## gas-phase reaction Li(OiPr) → LiH + Me2CO
CCSD(T)//ωB97M-V results
remark: not checked against measurements; the saddle lies below the separated products
activation enthalpy at 298 K (one step): 124.0 kJ/mol

## gas-phase reaction SiCl3(CH2CH2CH3) + cyclo[OSiH2OSiH2OSiH2OSiH2] → SiCl2(CH2CH2CH3)(OSiH2OSiH2OSiH2OSiH2Cl), second reactant: a molecular model of a siloxane ring of four Si; surface modeled: silica
ωB97M-V//ωB97X-D3(BJ) results
remark: not checked against measurements; part of the path wasn't followed, so the barrier may be higher
activation enthalpy at 298 K (from separated reactants, singlet path): 99.4 kJ/mol

## the gas-phase reaction SiClI3 → SiClI + I2
ωB97M-V results
remark: this method missed its lab check on main-group barriers; spin-contaminated
activation enthalpy at 298 K (one step): 305.1 kJ/mol
activation entropy at 298 K and 1 bar (one step): 19 J/(mol K)

## the gas-phase reaction ZnH(NHtBu) → ZnH(NH2) + Me2C=CH2
r2SCAN-D4//PBE0-D3(BJ) results
remark: not checked against measurements
activation enthalpy at 298 K (one step): 258.6 kJ/mol

## gas-phase reaction SiCl3(CH2CH2CH3) + SiF(OH)(OSiH3)2 → SiCl2(CH2CH2CH3)(OSiF(OSiH3)2) + HCl, second reactant: a molecular model of a silanol beside a fluoride; surface modeled: silica
PBE0-D3(BJ)//ωB97X-D3(BJ) results
remark: not checked against measurements; part of the path wasn't followed, so the barrier may be higher
activation enthalpy at 298 K (from separated reactants, singlet path): 51.6 kJ/mol

## gas-phase reaction MoCl5 + Si(OOH)(OSiH3)3 → Mo(OOSi(OSiH3)3)Cl4 + HCl, second reactant: a molecular model of a hydroperoxide; surface modeled: silica
PBE0-D3(BJ)//ωB97X-D3(BJ) results
remark: not checked against measurements; another of the model's groups binds in the highest saddle, which may lie too low
activation enthalpy at 298 K (from separated reactants, doublet path): 3.8 kJ/mol

## gas-phase reaction AsH2(OEt) → AsH3 + MeCHO
r2SCAN-D4//PBE0-D3(BJ) results
remark: not checked against measurements
activation enthalpy at 298 K (one step): 269.5 kJ/mol

## gas-phase reaction Ta(NtBu)(NEtMe)3 + NH3 → Ta(NtBu)(NH2)(NEtMe)2 + HNEtMe
r2SCAN-D4//PBE0-D3(BJ) results
remark: not checked against measurements; the barrier from the reactants' complex may be much higher
activation enthalpy at 298 K (one step, from separated reactants): 20.5 kJ/mol

## GaF3 + SiH2Cl2 → Ga(SiHCl2)F2 + HF (silylation, gas phase)
r2SCAN-D4//ωB97X-D3(BJ) results
remark: not checked against measurements
activation enthalpy at 298 K (from separated reactants, singlet path): 109.7 kJ/mol

## gas-phase reaction Cu(OEt) → CuH + MeCHO
ωB97M-V//PBE0-D3(BJ) results
remark: not checked against measurements
activation enthalpy at 298 K (one step): 98.2 kJ/mol
Gibbs energy of activation at 298 K and 1 bar (one step): 100 kJ/mol
Gibbs energy of activation at 500 K and 1 bar (one step): 101 kJ/mol
Gibbs energy of activation at 700 K and 1 bar (one step): 101 kJ/mol

## the gas-phase reaction SiHMe(OEt)2 + H2O → SiMe(OH)(OEt)2 + H2
r2SCAN-D4//PBE0-D3(BJ) results
remark: not checked against measurements; the barrier from the reactants' complex may be much higher
activation enthalpy at 298 K (one step, from separated reactants): 110.5 kJ/mol

## gas-phase reaction Se(NEt2)2 + H2O → Se(NEt2)(OH) + HNEt2
ωB97M(2)//PBE0-D3(BJ) results
remark: not checked against measurements; the barrier from the reactants' complex may be much higher
activation enthalpy at 298 K (one step, from separated reactants): 123.6 kJ/mol

## gas-phase reaction SiMe3(OEt) → SiMe3(OH) + C2H4
ωB97M(2)//PBE0-D3(BJ) results
remark: not checked against measurements
activation enthalpy at 298 K (one step): 268.5 kJ/mol

## gas-phase reaction AlEt2Cl + HF → AlEt2F + HCl
CCSD(T)//PBE0-D3(BJ) results
remark: not checked against measurements; the saddle lies below the separated products; the reactants first form a complex; the barrier from the reactants' complex may be much higher
activation enthalpy at 298 K (one step, from separated reactants): -33.5 kJ/mol

## the gas-phase oxygen transfer WO2Cl2 + CO → WOCl2 + CO2
r2SCAN-D4//ωB97X-D3(BJ) results
remark: the same calculation in ωB97M-V missed its lab check on activation energies; strong spin-orbit coupling is left out
activation enthalpy at 298 K (from separated reactants, triplet path): 272.1 kJ/mol

## gas-phase reaction Ti(C5Me5)(OiPr)3 → Ti(C5Me5)(OH)(OiPr)2 + propene
ωB97M(2)//PBE0-D3(BJ) results
remark: not checked against measurements
activation enthalpy at 298 K (one step): 247.3 kJ/mol